Task: estimate the optB86b-vdW result for monoclinic Al$_5$P$_2$As$_2$Sb (Cm, #8).
Answer: calculated smallest direct gap 1.054 eV

Task: estimate the r²SCAN result for the neutral H interstitial ($\mathrm{H_{i}}$) in orthorhombic Hf$_2$NbAl (Cmcm, #63) (vs. pure elements, 32 atoms/cell).
Answer: formation energy -0.1 eV

Q: What does r²SCAN give for monoclinic Sn$_2$SiGe$_2$(010) (C2/m, #12) (5.7 Å thick layer)?
A: The mean distance to the nearest neighbour is 2.682 Å, the distance between the film's outermost nuclei is 4.446 Å and the shortest distance between two atoms is 2.554 Å.

Q: What does GGA-PBEsol give for CsCl-type CoSi (Pm-3m)?
A: The lattice constant a is 2.760 Å.

Q: What does EV93 give for trigonal Pb$_2$CdSTe$_2$(11-20) (P-3m1, #164) (6.5 Å thick layer)?
A: The electron affinity is 3.4 eV.

Task: estimate the HSE result for KNbO3 (Amm2).
Answer: calculated widest gap near the Fermi level 3.409 eV and calculated gap between filled and empty levels 3.409 eV

Q: What does MVS give for monoclinic Mg$_2$Cd$_2$SeTe$_3$ (C2, #5)?
A: The calculated widest gap near the Fermi level is 2.444 eV and the calculated gap between filled and empty levels is 2.444 eV.

Task: estimate the r²SCAN result for Sr incorporated on the Ba sublattice (SrBa) in tetragonal BaSn$_2$Ge$_2$ (I4/mmm, #139) (substituted fraction x = 1/5).
Answer: lattice constant a 5.038 Å, lattice constant c 11.19 Å, mean distance from the doped site to its 16 nearest neighbours 3.779 Å and change in volume per atom -0.687 %

Q: What does HSE give for orthorhombic VPd$_6$Cu$_5$(010) (Cmmm, #65) (11.7 Å thick layer)?
A: The work function is 4.6 eV.

Q: What does r²SCAN give for cubic RhGaSb(110) (F-43m, #216) (8.6 Å thick layer)?
A: The density of states within about 0.2 eV of the Fermi level is 0.473 states/eV per atom.

Q: What does r²SCAN give for tetragonal La$_5$Ga$_4$Al(101) (P4/mmm, #123) (3.6 Å thick layer) (remark: doubtful)?
A: The density of states within about 0.2 eV of the Fermi level is 1.323 states/eV per atom.

Task: estimate the SevenNet-l3i5 (machine-learned potential) result for the (11-20) surface of CsTiO6I (P312) (7.8 Å film).
Answer: surface energy 0.5 J/m2

Task: estimate the GGA-PBEsol result for the (10-10) surface of FeCo4Pt (P6/mmm) (13.8 Å film).
Answer: magnetic moment 1.7 μB/atom

Q: What does r²SCAN+D3(BJ)-ATM give for the neutral Ta vacancy (VTa) (site 1 of 2) in trigonal K$_2$NaTa$_3$O$_9$ (P-3m1, #164) (45-site supercell)?
A: The net spin moment of the cell is 1 μB and the largest spin moment on one atom is 0.164 μB.

Q: What does BLYP give for the (100) surface of LaIrAuAl5 (Imm2) (10.3 Å film)?
A: The work function is 3.6 eV.

Q: What does HSE give for monoclinic FrSeO$_2$F(010) (P2$_1$/m, #11) (16.5 Å thick layer)?
A: The calculated band gap is 5.1 eV.